First-principles data

PET-MAD-S 1.6 (machine-learned potential) predicts that Pb<sub>4</sub>GeTe<sub>5</sub> (I4) has a formation energy of -0.41 eV/atom. DFT (PBEsol) gives Sc3In3Sb2Te4 (P-1) a formation energy of -0.65 eV/atom. SevenNet-l3i5 (machine-learned potential) gives Y2Mn3CoSi4 (P-4m2) a formation energy of -0.70 eV/atom. r²SCAN-L gives Rh<sub>3</sub>Zn<sub>2</sub>Sb (P-3m1) a formation energy of -0.42 eV/atom. hybrid DFT (HSE06) predicts that YCsO2 (P63/mmc) has a formation energy of -2.55 eV/atom. revTPSS gives TaAgCu (P4/nmm) (remark: doubtful: it includes the strain energy of another functional's geometry) a formation energy of 0.08 eV/atom. DFT (r2SCAN) gives Sc2OsAg (P4/mmm) (remark: doubtful: it includes the strain energy of another functional's geometry) a formation energy of -0.48 eV/atom. SevenNet-0 (machine-learned potential) gives Ga<sub>2</sub>AlBN<sub>4</sub> (P-6m2) (remark: doubtful: it relaxed to a cell whose proportions differ from the given one's by over 8%) a formation energy of -0.31 eV/atom.